Computed values

UPtAl (space group P-62m), Sn substituting for Al, 1 in 9 / DFT-HSE06 / average DOS within approximately ±0.4 eV of the Fermi level: 0.402 states/eV per atom / spin polarization near the Fermi level: 9.83 % / total magnetic moment per cell: 21.06 Bohr magnetons / largest single-site spin moment (m_max): 2.039 Bohr magnetons
C1 Hf6 N5 (space group P2/m, No. 10), neutral C-on-N antisite (C_N) (site 3 of 3), cell size N_atoms = 24 / OFR2 / average DOS within approximately ±0.4 eV of the Fermi level: 0.229 states/eV per atom
Zr2Zn3Ga3 (space group Pmmm), neutral Ga vacancy (next to 2 Ga, 6 Zn and 4 Zr), 32-atom cell / OFR2 / average DOS within approximately ±0.4 eV of the Fermi level: 0.334 states/eV per atom
La1 Ni1 O3 (space group Imma, No. 74) / DFT-PBEsol / average DOS within approximately ±0.4 eV of the Fermi level: 0.408 states/eV per atom / largest single-site spin moment (m_max): 0.000 Bohr magnetons
Ni1 Si2 (space group I4/mmm, No. 139), at a (001) biaxial strain of -0.75% / DFT-PBEsol / average DOS within approximately ±0.4 eV of the Fermi level: 0.292 states/eV per atom
Mo1 Se4 Ta1, neutral Se vacancy (V_Se) (next to 1 Mo and 2 Ta) in a sheet, cell size N_atoms = 36 / DFT-r2SCAN / average DOS within approximately ±0.4 eV of the Fermi level: 0.374 states/eV per atom
Au1 In7 Sr2 (space group P4mm, No. 99), neutral N interstitial (N_i), cell size N_atoms = 30 / r2SCAN+rVV10 / average DOS within approximately ±0.4 eV of the Fermi level: 0.310 states/eV per atom
Mo3 Se4 Te4 V1 (space group P1, No. 1) / DFT (LDA) / average DOS within approximately ±0.4 eV of the Fermi level: 0.460 states/eV per atom / largest single-site spin moment (m_max): 0.002 Bohr magnetons
Te2 Ti1 (space group P63mc, No. 186), S dopant on a Te site (S_Te) (site 1 of 2), 1 of 16 replaced / DFT (LDA) / average DOS within approximately ±0.4 eV of the Fermi level: 0.502 states/eV per atom
A15 Ti3Au, Co dopant on an Au site (Co_Au), with 25% cobalt / DFT-HSE06 / average DOS within approximately ±0.4 eV of the Fermi level: 0.756 states/eV per atom
Al3 C3 Hf4 Ti2 (space group C2/c, No. 15), neutral Al-on-Ti antisite (Al_Ti), cell size N_atoms = 24 / DFT-HSE06 / average DOS within approximately ±0.4 eV of the Fermi level: 0.292 states/eV per atom
1T-NbS2 / DFT-r2SCAN / average DOS within approximately ±0.4 eV of the Fermi level: 0.518 states/eV per atom
In5 La3 (space group Cmcm, No. 63) / r2SCAN+SOC / average DOS within approximately ±0.4 eV of the Fermi level: 0.685 states/eV per atom
In1 S1 Se1 Zr1 (space group R3m, No. 160), Hf dopant on a Zr site (Hf_Zr), 1 of 7 replaced / DFT-PBEsol (remark: doubtful: the cells may differ in a second way, such as a distortion that only some of them made, so their differences needn't come from the stated change) / average DOS within approximately ±0.4 eV of the Fermi level: 0.399 states/eV per atom
A15 Ta3Sn, Si dopant on a Sn site (Si_Sn), 1 of 8 replaced / MS0 / average DOS within approximately ±0.4 eV of the Fermi level: 0.923 states/eV per atom
TiCr2 (space group Fd-3m) / mBEEF / average DOS within approximately ±0.4 eV of the Fermi level: 0.633 states/eV per atom
CmPd3 (space group Pm-3m, No. 221) / DFT-r2SCAN (remark: doubtful) / average DOS within approximately ±0.4 eV of the Fermi level: 0.476 states/eV per atom
Pt2 Ta5 Ti1 (space group P-4m2, No. 115), neutral H interstitial (H_i), cell size N_atoms = 32 / DFT-PBEsol / average DOS within approximately ±0.4 eV of the Fermi level: 0.838 states/eV per atom
Ca1 In6 Pd6 (space group C2/m, No. 12), neutral Pd vacancy (V_Pd) (site 2 of 2), cell size N_atoms = 26 / HSEsol / average DOS within approximately ±0.4 eV of the Fermi level: 0.394 states/eV per atom
Ba2Ag4SbAs3 (space group C222), Pb substituting for As (5-fold site), 1 in 9 / DFT-PBEsol / average DOS within approximately ±0.4 eV of the Fermi level: 0.347 states/eV per atom
Mo1 Ta1 W6 (space group P4/mmm, No. 123) / DFT (LDA) / average DOS within approximately ±0.4 eV of the Fermi level: 0.433 states/eV per atom
Co3 Ni1 Pd1 (space group R3m, No. 160), Fe dopant on a Co site (Fe_Co) (next to 9 Co and 3 Ni), with 8.33% iron / DFT-PBEsol / average DOS within approximately ±0.4 eV of the Fermi level: 1.090 states/eV per atom / spin polarization near the Fermi level: -62.19 % / largest single-site spin moment (m_max): 2.723 Bohr magnetons
In4 Ni2 Sc3 (space group P-6, No. 174), neutral Ni-on-In antisite (Ni_In) (11-fold site), cell size N_atoms = 27 / DFT (LDA) / average DOS within approximately ±0.4 eV of the Fermi level: 0.547 states/eV per atom
Ag1 Au7 In6 Sn2 (space group Pmm2, No. 25), neutral In interstitial (In_i), cell size N_atoms = 32 / r2SCAN+SOC / average DOS within approximately ±0.4 eV of the Fermi level: 0.310 states/eV per atom
CoNiCu2 (space group P3m1), Al substituting for Ni (next to 6 Cu and 6 Ni), 25% Al / optB86b-vdW / average DOS within approximately ±0.4 eV of the Fermi level: 0.707 states/eV per atom / spin polarization near the Fermi level: -32.74 % / total magnetic moment per cell: 7.101 Bohr magnetons / largest single-site spin moment (m_max): 1.619 Bohr magnetons
CrZn6 (space group I4/mmm), Cd substituting for Zn (site 1 of 2), 1 in 24 / DFT-PBEsol / average DOS within approximately ±0.4 eV of the Fermi level: 0.451 states/eV per atom / spin polarization near the Fermi level: -9.69 % / total magnetic moment per cell: 0.732 Bohr magnetons / largest single-site spin moment (m_max): 1.695 Bohr magnetons
Mo1 S4 Zr1 (space group P-3m1, No. 164), neutral S interstitial (S_i), cell size N_atoms = 48 / MS1 (remark: doubtful: the cells may differ in a second way, such as a distortion that only some of them made, so their differences needn't come from the stated change) / average DOS within approximately ±0.4 eV of the Fermi level: 0.264 states/eV per atom
Sb3 Te1 Y4 (space group Cmmm, No. 65) / DFT-HSE06 / average DOS within approximately ±0.4 eV of the Fermi level: 0.222 states/eV per atom
Al8 Co1 La2 (space group P4/mmm, No. 123), neutral Al-on-La antisite (Al_La), cell size N_atoms = 33 / vdW-DF-cx / average DOS within approximately ±0.4 eV of the Fermi level: 0.414 states/eV per atom
ZrPdIn2 (space group P4/mmm), neutral Zr-on-Pd antisite, 32-atom cell / DFT-PBEsol / average DOS within approximately ±0.4 eV of the Fermi level: 0.501 states/eV per atom
B4 Fe1 Nb1 (space group P6/mmm, No. 191), Ru dopant on a Fe site (Ru_Fe), 1 of 4 replaced / v2-sregTM / average DOS within approximately ±0.4 eV of the Fermi level: 0.347 states/eV per atom
BaPtZnIn (space group R3m) / BEEF-vdW / average DOS within approximately ±0.4 eV of the Fermi level: 0.560 states/eV per atom